compound & symmetry & system & method & remark & result \\
\hline
reaction Ir(Me-amd)* → Ir(CH3NC(CH3)NCH2)* + H* on Al/Ir-terminated IrAl(110) & - & Me-amd: N,N'-dimethylacetamidinate & harmonic transition-state theory on rev-vdW-DF2 & this method missed its lab check on barriers & log10 of the forward rate constant in s⁻¹ (200 °C) 8.2; log10 of the forward rate constant in s⁻¹ (300 °C) 8.8; log10 of the forward rate constant in s⁻¹ (400 °C) 9.3; log10 of the backward rate constant in s⁻¹ (300 °C, per site at unit coverages) 6.8 \\
amorphous Ga-Zn oxide (Ga:Zn = 1:1) & - & O atom (bonded to 1 Ga and 2 Zn; 2.69 Å from the defect) at an O vacancy holding one H (charge -1; as H on metal; the missing O was bonded to 2 Ga and 2 Zn; nearest metals Ga at 1.3 Å, Zn at 1.8 Å, Zn at 2.1 Å, Zn at 3.2 Å and Zn at 3.4 Å) & DFT-r2SCAN & such values missed their lab check; a learned potential made the glass; metals trap two of the electrons, and in HSE06 such forms are almost never as stable as charge +1 & quadrupole coupling C_Q of ¹⁷O 4.77 MHz; field-gradient asymmetry η 0.55 \\
bare NiSi(010), in the setting Pnma, whose b is the shortest axis versus amorphous SiO2 with 4.1 OH per nm² & - & initial uptake of HfCl4 after the inhibitor aniline (100 Pa; a full layer wherever it stays), precursor pressure of 10 Pa & transition-state theory on optB88-vdW//r²SCAN+rVV10 (no better than guessing on published processes) & r2SCAN+rVV10 missed its lab check on sticking probabilities; first steps on ideal surfaces, not a film's selectivity; one patch of a glass that a learned potential made; the slab has a lower form; this approach missed its lab check on selectivity; uptake on NiSi(010) is rough & log10 of the uptake rate on NiSi(010) over that on SiO2 (150 °C) -15.4; log10 of the uptake rate on NiSi(010) over that on SiO2 (250 °C) -13.4; log10 of the uptake rate on NiSi(010) over that on SiO2 (350 °C) -12.0 \\
hexagonal La2O3 & P-3m1 & vacancy of La, charge -2, spin 1/2, about Cs symmetry, nucleus: La with 7 O at 2.31 to 2.79 Å, 2.73 Å from the atom with the most spin, mean of 2 alike & PBEsol on HSE06 geometries & this charge is never the stable one; the state is in doubt & net spin on the atom (in its Voronoi cell) 0.001 electrons \\
alpha-quartz SiO₂ & P3₂21 & C–Cu defect pair (C(O)–Cuᵢ), charge 0, spin 1/2, about C1 symmetry, nucleus: O with 2 Si at 1.60 to 1.63 Å, 2.77 Å from the atom with the most spin & DFT-HSE06 & - & isotropic ¹⁷O hyperfine coupling a -16.5 MHz; axial ¹⁷O hyperfine coupling b (A∥ = a + 2b) -3.70 MHz; quadrupole coupling eQVzz/h of ¹⁷O -5.03 MHz; field-gradient asymmetry η 0.21; net spin on the atom (in its Voronoi cell) 0.024 electrons; net s spin on the atom (in its PAW sphere) 0.002 electrons \\
tetragonal TaAs & I4₁md & substrate-free layer, 0.67 nm thick, parallel to the (112) plane, 6-atomic-layer slab, asymmetrically terminated, topmost layer Ta, 300 K, J ∥ [111̄] & RPBE on rescaled r²SCAN geometries & not checked against measurements; functionals differ widely on its moments & ballistic conductance per width 1.73 G₀/nm; ballistic conductance per cross-sectional area 0.196 ×10¹⁵ S/m²; ratio to the bulk's ballistic conductance per area 7.87; ratio to the bulk's conductivity (at the same constant relaxation time) 3.69; share of the ballistic conductance in the majority spin channel 47 % \\
La-doped polar orthorhombic ZrO₂ (Pca2₁) with La on 6.25% of cation sites and charge-compensating vacancies on 1.56% of O sites & - & (001) layer biaxially strained by +3%, one Zr₃₀La₂O₆₃ quasirandom cell, no configurational averaging & r²SCAN+rVV10 & - & mean Bader charge of La 2.15 e; mean Bader charge of Zr 2.68 e; mean Bader charge of O -1.35 e \\
wurtzite-type AlN with zinc substituted on 16.7% and titanium on 16.7% of the cation sites & - & single-domain (0001) epitaxial film, -3% biaxial strain, alloy modeled by one Al₃₂Zn₈Ti₈N₄₈ SQS & DFT (LDA) & not checked against measurements & piezoelectric constant e33 1.00 C/m²; piezoelectric constant e31 -0.76 C/m²; piezoelectric constant e15 -0.48 C/m²; piezoelectric constant e31,f of a clamped film -1.13 C/m² \\
amorphous InGaZnO_x (In/Ga/Zn molar ratio 1/2/1) & - & In atom (bonded to 5 O; 3.77 Å from the defect) at an O vacancy holding one H (charge -1; as H on metal; the missing O was bonded to 1 In, 2 Ga and 1 Zn; nearest metals Ga at 1.8 Å, In at 2.0 Å, In at 2.2 Å, Zn at 2.5 Å and In at 3.2 Å) & DFT-r2SCAN & not checked against measurements; a learned potential made the glass; the structure isn't a minimum in HSE06; metals trap two of the electrons, and in HSE06 such forms are almost never as stable as charge +1; without the cell's charged background, about 0.2 eV higher per unit of positive charge; with the core hole its sign may differ & initial-state In 1s binding-energy shift (relative to its element's mean in the defect-free film) -0.23 eV; initial-state In 1s binding-energy shift (relative to the same atom without the defect) -0.26 eV \\
monoclinic HfO₂ & - & Hf-site vacancy (V(Hf)), charge +1, spin 1/2, about C1 symmetry, nucleus: O with 2 O at 1.41 to 1.43 Å and 1 Hf at 2.68 Å, part of the defect, 3.16 Å from the atom with the most spin & DD-PBE0 on HSE06 geometries & a lower, rearranged state exists; the state is in doubt & isotropic ¹⁷O hyperfine coupling a -2.58 MHz; axial ¹⁷O hyperfine coupling b (A∥ = a + 2b) -0.48 MHz; quadrupole coupling eQVzz/h of ¹⁷O 21.9 MHz; net spin on the atom (in its Voronoi cell) 0.003 electrons \\
vapor-phase elimination of atomic I from C₂F₅I to give C₂F₅ & - & parent molecule: pentafluoroiodoethane & B2GP-PLYP-D3(BJ)//ωB97X-D3(BJ) & not checked against measurements & bond dissociation energy at 0 K 2.14 eV \\
cubic Rh & Fm3̄m & substitutional Sn (Sn(Rh)) & RPBE & the same calculation in PBEsol missed its lab check & isotropic principal value of the elastic dipole (positive if it expands the crystal) 8.7 eV \\
clean (010) face of orthorhombic NiSi (Pnma, shortest axis b) & - & surface Ni atom (bonded to 4 Si, and to Mg of the adsorbate; level with the adsorbate-free surface's top heavy atom) beside intact adsorbed MgCp2, 0.89 nm⁻² coverage & r²SCAN+rVV10 & the thin slab distorts; the surface is metastable, as it has a lower form; partly dissociated, with a bond stretched by over 18%; at best metastable, as a reacted form is lower & shortest bond length Ni-Si 2.21 Å; longest bond length Ni-Si 2.35 Å; bond length Ni-Mg (to the adsorbate) 2.85 Å \\
Ni_Cu at the (101)[010] symmetric tilt grain boundary in θ-CuAl₂ & - & 1 solute atom per 0.92 nm² & RPBE & not checked against measurements; a lower structure of the clean boundary exists & Rice-Wang change in the work of separation per solute atom (negative if embrittling) (solute at its most stable site on either fracture surface) 0.09 eV \\
SiH3 adsorbed on Ru(0001) precovered with 5.9 O per nm² & - & 1.02 nm² cell & rev-vdW-DF2 & this method missed its lab check on clean surfaces & formation energy (against SiH4(g) and H2(g)) -2.01 eV; change in adsorption energy from the clean surface (positive if weaker) 0.59 eV \\
diamond-cubic Ge & Fd3̄m & As interstitial defect (Asᵢ), in the lowest-lying minimum on its diffusion path & DFT-r2SCAN & a rival form or path lies close; this method missed its lab check & relaxation volume (charge +1, Fermi level at the valence band top) 31.7 Å³; relaxation volume (charge +1, Fermi level at the conduction band bottom) 39.2 Å³ \\
Ge DB (Ge_2Si back-bonded) near SiO₂/relaxed Si₀.₂₅Ge₀.₇₅(001) & - & 0.5 Å into the Si0.25Ge0.75 from interface 2, total charge 0, reaction: Ge• + H2 → Ge-H + H & DFT-r2SCAN & one path at one site in one model; the released atom ends up bonded, not free; more than one step, with one saddle converged; only H's modes are counted; the same calculation in HSE06 missed its lab check & zero-point correction to the forward barrier (with hydrogen) -0.092 eV; zero-point correction to the forward barrier (with deuterium) -0.065 eV; zero-point correction to the reverse barrier (with hydrogen) -0.192 eV; zero-point correction to the reverse barrier (with deuterium) -0.136 eV; zero-point correction to the reaction energy (with hydrogen) 0.100 eV; zero-point correction to the reaction energy (with deuterium) 0.070 eV \\
gaseous RuO2Br & - & name: bromodioxoruthenium & ωB97M-V//ωB97X-D3(BJ) & - & Ru 4d share of the orbital emptied by vertical ionization 64 %; O 2p share of the orbital emptied by vertical ionization 20 %; Ru 5s share of the orbital emptied by vertical ionization 10 %; Br 4p share of the orbital emptied by vertical ionization 4 %; root-mean-square radius of the orbital emptied by vertical ionization 1.3 Å \\
Cl⁻ binding to [InCl₂(H₂O)₄]⁺ in water (giving [InCl₃(H₂O)₃] + H₂O) & - & - & LC-ωPBE-D3(BJ)/SMD//B3LYP-D4 with no outer waters & the same calculation in ωB97M-V/SMD missed its lab check; the method's mean absolute error on like measurements is 8.8 log units & log10 of the binding constant at 25 °C 9.6 \\
Σ57 (445)[11̄0] symmetric tilt boundary of a bcc molybdenum bicrystal & - & - & DFT-r2SCAN & not checked against measurements & work of separation 4.40 J/m² \\
non-crystalline Ta₂O₅ with 4.7 surface OH groups per square nanometer & - & reaction OH* + aniline → NHPh* + H2O, 1.27 nm² of surface per supercell & r²SCAN+rVV10 & one patch of a glass that a learned potential made; the slab has a lower form & Bader charge of the reacting Ta atom at the transition state 2.99 e; Bader charge of the reacting O atom at the transition state -1.23 e; Bader charge of the reacting N atom at the transition state -1.30 e; Bader charge of the reacting H atom at the transition state 0.60 e \\
Zr–O bond cleavage by H₃PO₄ in the zirconium silicate cluster model Zr(OH)₃-OSi(OH)₃ in aqueous solution & - & 3 additional explicit water molecules, 1 M etchant, pathway in which the metal first binds the incoming group & LC-ωPBE-D3(BJ)/SMD//B3LYP-D4 & this method missed its lab check; includes the metal's uptake of water; the metal may hold too few waters; forms with a further bridge, which can be much lower, were left out & Gibbs energy of the reactant complex relative to the separated reactants (25 °C) -63.3 kJ/mol; Gibbs energy of the first transition state relative to the separated reactants (Zr-O forms, 25 °C) -25.2 kJ/mol; Gibbs energy of the first intermediate relative to the separated reactants (with the bond whole and a new group other than water on the metal, 25 °C) -82.2 kJ/mol; Gibbs energy of the second intermediate relative to the separated reactants (with the bond whole and a new group other than water on the metal, 25 °C) -45.2 kJ/mol; Gibbs energy of the third transition state relative to the separated reactants (Zr-O breaks, 25 °C) -29.8 kJ/mol; Gibbs energy of the product complex relative to the separated reactants (25 °C) -47.3 kJ/mol \\
gas-phase dissociative electron attachment e⁻ + Zr(iPr)(OMe)3 → Zr(iPr)(OMe)2 + OCH3⁻ & - & - & B2GP-PLYP-D3(BJ)//ωB97X-D3(BJ) & not checked against measurements & thermochemical threshold energy at 0 K 3.67 eV \\
clean (110)-oriented InP surface & - & Cl atom (bonded to In of the surface) of the adsorbed product of the step HfCl4 → HfCl3* + Cl*, 0.68 nm⁻² coverage & r²SCAN on r²SCAN+rVV10 geometries & the product may have lower forms & Bader charge of Cl (ground state) -0.64 e; Bader charge of Cl (with the core hole, counting its charge) 0.06 e; adsorbate's gain of Bader electrons with the core hole (which overstates the charge transfer) 0.25 \\
hexagonal TaB₂ & P6/mmm & Co interstitial defect (Coᵢ) & PBEsol on r²SCAN geometries & not checked against measurements; it pushes an atom of B off its site & solution energy (against bulk Co) 4.03 eV \\
loss of one Ge atom from Ge(OH) to give OH in the gas phase & - & - & r²SCAN-D4//ωB97X-D3(BJ) & not checked against measurements; an atom's spin-orbit lowering may be too small & bond dissociation energy at 0 K 4.22 eV \\
elementary step P2_ads → 2 P_ads at the Si-terminated TaSi₂(101̄2) surface & - & - & harmonic transition-state theory on r²SCAN+rVV10//rev-vdW-DF2 & the same calculation in rev-vdW-DF2 missed its lab check on barriers; the surface itself rearranges & log10 of the forward rate constant in s⁻¹ (200 °C) 5.3; log10 of the forward rate constant in s⁻¹ (300 °C) 6.6; log10 of the forward rate constant in s⁻¹ (400 °C) 7.6 \\
orthorhombic Lu₂ReC₂ & Pnma & r²SCAN geometry, b < a < c setting & r²SCAN+SOC & - & product ρλ of resistivity and mean free path (constant mean free path, along a) 26.7 ×10⁻¹⁶ Ω m²; product ρλ of resistivity and mean free path (constant mean free path, along b) 21.5 ×10⁻¹⁶ Ω m²; product ρλ of resistivity and mean free path (constant mean free path, along c) 34.1 ×10⁻¹⁶ Ω m²; product ρλ of resistivity and mean free path (constant mean free path, from the conductivity's mean over directions) 26.5 ×10⁻¹⁶ Ω m² \\
Si(100)-(2×1) with one Cl on each dimer atom and adsorbed TiI₄ & - & coverage 0.85 per nm², reacted: split into TiClI3 (with Cl from the surface, unbound) and I (on Si), 1 I-Ti bond opened & ωB97M-V//r²SCAN+rVV10 & not checked against measurements; other products may be lower & reactive adsorption energy from the gas (negative if exothermic) -0.69 eV \\
gaseous HfCpMe3 & - & name: (cyclopentadienyl)trimethylhafnium & ωB97M-V without VV10//ωB97X-D3(BJ) & - & dipole moment 1.61 D \\
a-SiO_x with x = 1.5 (simulation cell: Si₄₄O₆₆) & - & one H2 molecule, at the bottleneck of one simulation cell, within a ring of 6 Si and 6 O, centered 2.23 Å from the nearest atom of the unperturbed glass, shortest contact H···O 2.46 Å & PBE0-D3(BJ) on r²SCAN+rVV10 geometries & not checked against measurements; the glass is a bond-switching model & barrier to permeation (highest point of the easiest path through the glass, relative to the free gas) 0.28 eV; barrier to diffusion (highest point of the easiest path through the glass, relative to the lowest site) 0.45 eV \\
cubic W & Im3̄m & off-center O on the W site & RPBE & not checked against measurements & formation energy relative to that of O's most stable site 0.20 eV \\